## Zn on Hf's site near the interface of amorphous HfO2 on amorphous In3GaZn2O8, 5.8 Å into the amorphous HfO2 from interface 2, at a site bonded to 6 O
TASK results
remark: one site in one model; a metastable level in HSE06; the same calculation in HSE06 missed its lab check
(0/-1) charge transition level above the a-In3GaZn2O8 VBM: 0.30 eV
(-1/-2) charge transition level above the a-In3GaZn2O8 VBM: 0.28 eV